r2SCAN+U predicts that the beryllium vanadium oxide BeVO2 (P3m1) has a formation energy per atom of -2.36 eV atom⁻¹.